Computed values

quartz (SiO2) in P3221, C–vacancy complex (C_Si–v_O), net magnetization 1 μB (q = +1), 0 μB (q = 0), metastable geometry for q = +1 by DD-r2SCAN + one-dimensional multiphonon theory with HSE06 coupling (remark: one charge is never the lowest (negative U); one vibration describes it poorly; from an extrapolated curve; such values missed their lab check badly, and real capture can be far faster) → hole capture cross section by direct multiphonon emission at room temperature for the defect in charge state 0 4.6e-17 cm²
monoclinic ZrO2 in P21/c, Cl on O's site next to interstitial F, charge +1, spin 1/2, on the O site with 3 Zr at a mean 2.09 Å, about C1 symmetry, nucleus: O with 3 Zr at 2.18 to 2.37 Å and 1 Cl at 2.21 Å, with the most spin by hybrid DFT (HSE06) (remark: this charge is never the stable one) → ¹⁷O Fermi contact term -54.2 MHz, uniaxial hyperfine constant b of the oxygen-17 nucleus (A∥ = a + 2b) -107 MHz, ¹⁷O NQCC -10.3 MHz, asymmetry parameter of the electric-field-gradient (EFG) tensor 0.18, local spin population from Voronoi analysis 0.667 electrons, PAW-sphere s spin population of the atom 0.011 electrons
Bi4/Rh(111), most stable flat-lying geometry by DFT (PBEsol) → smallest Bi-Bi separation within the cluster 3.30 Å, d_min to surface Rh 2.62 Å, net Bader charge of the cluster 1.51 e, Σm_Hirshfeld over the cluster atoms (spin only) 0.0 Bohr magnetons, cluster adhesion energy referenced to the unrelaxed gas-phase cluster in its supported shape (positive means bound) 14.90 eV
HfZrO4 in Pc, Ta–Y complex (Ta_Hf–Y_Hf), ordered alloy, lowest-energy configuration for each charge state by hybrid DFT (HSE06) (remark: not checked against measurements) → formation energy change ΔE_form of the defect in charge state 0 for a -1.5% hydrostatic change in cell volume 66 meV, formation energy change ΔE_form of the defect in charge state 0 for a +1.5% hydrostatic change in cell volume -69 meV, formation enthalpy change of the defect in charge state 0 with -2% equibiaxial strain in the (001) plane 110 meV, formation enthalpy change of the defect in charge state 0 with +2% equibiaxial strain in the (001) plane -139 meV, strain-induced shift in formation energy for charge state q = 0, uniaxial stress along [100], ε = -1% 19 meV, strain-induced shift in formation energy for charge state q = 0, uniaxial stress along [100], ε = +1% -22 meV
hydroxylated m-HfO2(-111) slab with 2.3 singly coordinated and 2.3 bridge-bonded OH groups per nm² of surface, C atom (in C8H19N2OW; bonded to N and 3 C; one of 2 alike) of the adsorbed product of the step O-W(NtBu)2(NMe2)* + H2O → O-W(NtBu)2(OH)* + HNMe2 (earlier: W(NtBu)2(NMe2)2 binds at O-H and loses NMe2 as HNMe2), at a coverage of 0.76/nm² by r2SCAN ΔSCF on r2SCAN+rVV10 geometries (remark: not checked against measurements; the product may have lower forms) → core-level C 1s binding-energy shift (relative to C bonded to N and 3 C in gaseous W(NtBu)2(NMe2)2) -0.03 eV, initial-state part of the C 1s shift (relative to C bonded to N and 3 C in gaseous W(NtBu)2(NMe2)2) 0.88 eV, final-state (screening) part of the C 1s shift (relative to C bonded to N and 3 C in gaseous W(NtBu)2(NMe2)2) -0.91 eV
H-covered AlN(000-1), reaction Mg(C5H5)2(g) + H* → MgC5H5* + C5H6(g) (exchange with a surface group; the molecule's C atom bonds to the surface group's H atom, and the rest of the molecule stays on the surface) at a surface N atom, H on three top atoms in four, 1.00 nm² cell by rev-vdW-DF2//r2SCAN+rVV10 (remark: not checked against measurements; crowded by its periodic images) → activation energy from the adsorbed state 1.26 eV, relative energy of the transition state (zero = separated reactants) 0.36 eV, reverse reaction barrier relative to the adsorbed product state 1.01 eV
NbSi2 in P6222, interstitial Ni by PBEsol on r2SCAN geometries (remark: not checked against measurements) → solution energy of Ni relative to bulk Ni 0.92 eV
stepped silicon (001)-(2×1) surface, nonrebonded SB edge structure, all other surface sites capped by H, reaction SbH3(g) → SbH2* + H* (dissociative adsorption) at two neighbouring atoms of a step's edge (bare Si and bare Si), 4.73 nm² supercell by r2SCAN+rVV10 (remark: a structure isn't fully relaxed; its electronic state is in doubt) → ZPE(adsorbed state before reaction) − ZPE(separated reactants) 0.03 eV
S out-diffusion at the stepped Mo(321) surface, 1.8 S atoms/nm² coverage, out of the favoured site 2.15 to 4.3 Å below the surface into the favoured surface site by rev-vdW-DF2 (remark: not checked against measurements; metastable, as a structure with a displaced host atom lies over 1 eV lower; the saddle leads to a state with a displaced host atom; not the effective barrier, as the route passes a lower minimum that would trap the atom) → energy of the saddle point relative to the starting site, without zero-point energy 0.19 eV
gaseous ZrF2(NH2), name: amidodifluorozirconium by binary-encounter-Bethe (BEB) theory on G0W0 levels//ωB97X-D3(BJ) (remark: not checked against measurements) → total electron-impact ionization cross section at 8 eV 0.138 Å², total electron-impact ionization cross section at 10 eV 0.461 Å², total electron-impact ionization cross section at 12 eV 0.897 Å², total electron-impact ionization cross section at 15 eV 1.64 Å², total electron-impact ionization cross section at 20 eV 3.59 Å², total electron-impact ionization cross section at 30 eV 6.30 Å²
RhSi in Pnma, substitutional La impurity at the Rh site, Δμi ≤ 0 and vacancy E_f ≥ 0 as the only bounds on the rich limits, no limits from other compounds by RPBE on r2SCAN geometries (remark: not checked against measurements) → dissolution energy of La from bulk La (Rh-rich) 3.20 eV, dissolution energy of La from bulk La (Si-rich) 1.62 eV
hydroxylated α-Al2O3(1-102), with 4.1 terminal OH and 4.1 bridging OH per nm², after adsorbing 4.9 HF per nm², removal of one surface atom as AlF3(g), 1.22 nm² supercell by rev-vdW-DF2//r2SCAN+rVV10 (remark: not checked against measurements; an upper bound; the starting surface has a lower form) → E_removal (easiest site found, any ligands from the surface) 4.69 eV
amorphous In-Zn oxide (In:Zn = 1:1), O atom (bonded to 2 In and 2 Zn; 3.59 Å from the defect) at interstitial H (charge +1; as a hydroxyl; nearest metals Zn at 2.5 Å, In at 2.6 Å, In at 2.6 Å, In at 2.7 Å and In at 3.1 Å) by DFT (r2SCAN) (remark: such values missed their lab check; a learned potential made the glass; includes a lasting rearrangement of the glass) → ¹⁷O quadrupolar coupling constant C_Q 2.94 MHz, EFG tensor asymmetry 0.83
H-Ge(111) surface with each top Ge atom singly terminated, etch step (*Ge)SiBr3 + HF(g) → *GeH + SiBr3F(g) (HF breaking the last Si-Ge back bond), cell area 1.25 nm² by r2SCAN+rVV10 (remark: its k-points omit Γ, so the gap may be too wide) → lowest unoccupied orbital energy ε_LUMO of the slab relative to E_vac (post-step, any volatile product removed) -3.20 eV
single-layer MoS2 loaded with 2.9 nm⁻² of added Cl, recoil ejection of Cl from the surface, 1.40 nm² slab at 0 K, Cl launched at 4.789 eV along the outward normal from 4.29 Å below the top atom, 2 bonds to substrate Mo, single run by r2SCAN molecular dynamics → restoring force on the chlorine atom at t = 125.3 fs 0.27 eV/Å, restoring force on the chlorine atom at t = 159.27 fs 0.15 eV/Å, restoring force on the chlorine atom at t = 193.25 fs 0.06 eV/Å, restoring force on the chlorine atom at t = 227.22 fs 0.07 eV/Å, restoring force on the chlorine atom at t = 265.44 fs 0.06 eV/Å, restoring force on the chlorine atom at t = 307.9 fs 0.03 eV/Å
bare anatase TiO2(001), etch step *OH + *OH → *O + H2O(g) (H2O forming from OH and a neighbouring OH; once the site has reacted with 2 HCl), 1.28 nm² supercell by r2SCAN+rVV10 (remark: the reference surface relaxed to a lower form; the saddle covers only a later part of the step; the surface is metastable, as it has a lower form) → QTAIM charge of the reacting H atom in the transition state 0.64 e
single H atom inserted into amorphous Ta50C25N25, in one cell, at the highest saddle of the easiest endless path, with nearby atoms Ta 1.80, Ta 1.84, C 1.85, Ta 2.19, Ta 2.25 Å away, without zero-point energy by PBEsol on rescaled r2SCAN geometries (remark: not checked against measurements; a cell of the glass isn't fully settled; the settled glass's own saddles weren't calculated, which makes the barrier unsure; for H in metallic glasses such barriers are mostly above the measured ones; a learned potential made the glass) → Ea,perm (per atom, vs. H2 gas) 0.76 eV, activation energy for diffusion 1.44 eV
gaseous Fe(C2Me2)(CO)3, name: (2-butyne)tricarbonyliron by binary-encounter-Bethe (BEB) theory on Hartree-Fock orbitals with an ωB97M-V threshold (remark: not checked against measurements; its ionization threshold is unsure) → total electron-impact ionization cross section at 8 eV 0.00187 Å², total electron-impact ionization cross section at 12 eV 1.20 Å²
β-Si3N4(0001) with 6.0 NH2/nm² and 6.0 NH/nm², band of the scissor of CH2 bonded to two C (one mode per cell) at the reacting site after the step N-H* + Ru(EtCp)(dmpd) → N-Ru(EtCp)* + Hdmpd (dmpd = 2,4-dimethylpentadienyl), 1.5 nm² surface cell by DFT (PBEsol) (remark: not checked against measurements; the product may have lower forms; rough, from few k-points) → infrared band strength per cell, summed over the two in-plane axes 3.8 km/mol
Zn2SnO4 (P4122) with 6.25% of the Zn sites occupied by Ce (1.5×10²¹ cm⁻³), dopants: neutral and periodic, site neighbors: 4 O, lattice: undoped r2SCAN, site symmetry: 2, SOC: off by HSE06 on r2SCAN geometries (remark: not checked against measurements; unreliable, as the coarse k-mesh may polarize the carriers falsely) → VB edge exchange splitting (minority spin minus majority spin) 0.003 eV, CBM exchange splitting ΔEex (minority − majority) 0.034 eV
hexagonal GeO2, F–F complex (F_O–F_O), charge -1, spin 1/2, about C1 symmetry, nucleus: F with 1 Ge at 1.73 Å, part of the defect, 2.58 Å from the atom with the most spin by hybrid DFT (HSE06) (remark: this charge is never the stable one) → local spin population from Voronoi analysis 0.042 electrons, PAW-sphere s spin population of the atom 0.003 electrons, spin-up minus spin-down p occupation in the atom's PAW sphere 0.012 electrons
reaction Ru(cymene)(tmm)* → Ru(cyclo[C(C(CH3)2)CHCHC(CH3)CHCH])(tmm)* + H* on Ru(0001) precovered with 10.1 H per nm², 1.59 nm² cell, cymene: p-cymene, tmm: trimethylenemethane by harmonic transition-state theory on optB88-vdW//rev-vdW-DF2 (remark: the same calculation in rev-vdW-DF2 missed its lab check on clean surfaces' barriers; the search may have missed a lower arrangement of the layer; may be too fast, as any rise to the separated fragments isn't counted) → log₁₀ of the forward rate constant kf (s⁻¹) at 200 °C 10.7, log₁₀ of the forward rate constant kf (s⁻¹) at 300 °C 11.1, log₁₀ of the forward rate constant kf (s⁻¹) at 400 °C 11.4
CoSi2 in Fm-3m, Y migration by the vacancy mechanism, on Co's site, paired with a vacancy of Co by DFT (r2SCAN) → Bader atomic charge of yttrium in the transition-state configuration 1.54 e, local magnetic moment on Y in the transition state 0 Bohr magnetons, relaxation volume at the saddle point 24.8 Å^3, nearest yttrium-silicon distance at the transition state 2.66 Å, nearest yttrium-cobalt distance at the transition state 2.67 Å
4H-SiC in P63mc, C on Si's site next to P on Si's site, on the quasi-cubic site of Si and the quasi-cubic site of Si, net spin 1 μB at charge 0 and 0 μB at charge -1 by DFT (r2SCAN) (remark: one charge is never the lowest (negative U); such values missed their lab check) → Franck–Condon relaxation energy in charge state 0 after a vertical transition from charge state -1 0.79 eV, Huang–Rhys factor for lattice relaxation after the charge-state change -1 → 0, evaluated in charge state 0 12, effective vibrational quantum ħΩ at charge 0 along the generalized coordinate Q between charge states 0 and -1 60 meV, Franck–Condon relaxation energy in charge state -1 after a vertical transition from charge state 0 0.45 eV, Huang–Rhys factor for lattice relaxation after the charge-state change 0 → -1, evaluated in charge state -1 7.3, effective vibrational quantum ħΩ at charge -1 along the generalized coordinate Q between charge states 0 and -1 56 meV
intermediate of the gas-phase protolysis Ru(Me-amd)2(CO)2 + HI → Ru(Me-amd)I(CO)2 + HMe-amd, singlet, whose only reacting bonds are the old Ru-N and the new H-N; HMe-amd: N,N'-dimethylacetamidine, Me-amd: N,N'-dimethylacetamidinate by ωB97X-D3(BJ) → S − S(separated reactants) at 298 K and 1 bar -162.4 J/(mol K), Hirshfeld group charge Q of the atoms originating from the first reactant 0.51 e
gaseous IrO(hfac)(CO), hfac: hexafluoroacetylacetonate by ωB97X-D3(BJ) → electric dipole magnitude 1.92 D
amorphous HfO2 on amorphous InGaZn4O7, O atom (bonded to 1 Zn at 1.97 Å and 2 Hf at 2.00 to 2.18 Å; 3.5 Å from the defect's centre; 1.2 Å into the amorphous HfO2 from the interface) at an O vacancy (charge 0; 2.0 Å into the amorphous InGaZn4O7 from the interface) in a stack by r2SCAN ΔSCF on HSE06 geometries (remark: atoms' shifts narrowly missed their lab check; one small model of the interface; includes a wider rearrangement of the stack; atoms move off their sites) → O 1s core-electron binding energy shift (ΔCEBE), zeroed at the interior average of the amorphous HfO2 film without the defect 0.07 eV
clean Y2O3(111) surface of the bixbyite phase, reaction Y* + 3 HCl(g) + THF(g) → Y vacancy holding 3 H + YCl3(THF)(g) at a top Y atom (originally bonded to 5 O), 1.94 nm² supercell by HSE06-D3(BJ)//r2SCAN+rVV10 (remark: not checked against measurements) → overall reaction energy per atom removed -1.73 eV
single Hf adatom on uncoated GaN(10-10) by rev-vdW-DF2 (remark: the same calculation in r2SCAN+rVV10 missed its lab check on metal adatoms; the adatom is metastable, as it's lower once it enters or rearranges the surface) → energy change on adsorbing an isolated atom on the surface (negative if bound) -5.951 eV
zinc-blende GaAs in F-43m, Sb on Ga's site, net spin 1 μB at charge +1 and 0 μB at charge 0 by DFT (r2SCAN) → configuration coordinate displacement ΔQ for the +1/0 transition 2.68 amu^½ Å, maximum ionic displacement between the +1 and 0 charge states 0.11 Å
InN, Fe in an interstitial position, charge state +2, 4 unpaired electrons, free-carrier scattering neglected, defect concentration 1 × 10²⁰ cm⁻³, directionally averaged by r2SCAN + T-matrix and Boltzmann transport (remark: this method missed its lab check on dopants that give free carriers; the defect's scattering is probably a little low; leaves out scattering by the defect's spin or reorientation) → LTC at room temperature with a 20 nm boundary MFP 8.48 W m⁻¹ K⁻¹, LTC at room temperature with a 100 nm boundary MFP 16.6 W m⁻¹ K⁻¹, LTC at room temperature with a 1000 nm boundary MFP 30.8 W m⁻¹ K⁻¹
splitting of H2* into 2 H* on CoAl(110) terminated by both Al and Co, with N(CH3)2 precoverage of 3.3 per nm², supercell area of 0.91 nm² by optB88-vdW//rev-vdW-DF2 (remark: not checked against measurements) → reaction energy relative to isolated adsorbed species, without coadsorbate interactions -1.26 eV